DFT results

Ag2CuAl intermetallic [P4mm], (1 1 0) surface plane, d_slab = 4.3 Å by r²SCAN -> average DOS within approximately ±0.2 eV of the Fermi level 0.509 states/eV per atom
SrHOBr [P63mc], (11-20) surface, 4.1 Å film by MS-PBEl -> E_vac − E_VBM 6.29 eV
CaGeO3 [R-3], neutral Ge vacancy, 40-atom cell by MS1 -> net spin magnetic moment per cell 4 μB, maximum atom-resolved spin moment 0.571 μB
Ti5CuAl4 [P4/mmm] by r²SCAN -> compression modulus 124 GPa
CrMgP2O7 [C2], As atom occupying a P lattice site, with 25% arsenic by PBEsol -> net spin magnetic moment per cell 8 μB, maximum atom-resolved spin moment 3.258 μB
iron boride Fe3B2 [Immm] by r²SCAN -> magnetization M 1.25 Bohr magnetons per atom
InAl3P2Sb2 [P3m1], (11-20) surface, 6.3 Å film by HISS+SOC (remark: doubtful: it includes the strain energy of another functional's geometry) -> specific surface energy 0.68 J/m^2
Ta2Hf3S5Se5 [P3m1], I atom occupying a S lattice site (site 1 of 5), 1 of 15 replaced by optB88-vdW -> average DOS within approximately ±0.4 eV of the Fermi level 0.320 states/eV per atom
Hg3Zn5Se4Te4 [Cm] by PET-OMAD-S+D3(BJ) (machine-learned potential) -> compression modulus 45 GPa
Ag3Al7 [C2/m], (110) surface, 8.7 Å film by PBEsol -> average DOS within approximately ±0.2 eV of the Fermi level 0.325 states/eV per atom
Cd2Zn3S4Se [Imm2], (100) surface, 5.9 Å film by HISS (remark: doubtful: it includes the strain energy of another functional's geometry) -> specific surface energy 0.49 J/m^2
CoV intermetallic [P63/mmc], (10-10) surface plane, d_slab = 4.1 Å by PBEsol -> vacuum work function 4.57 eV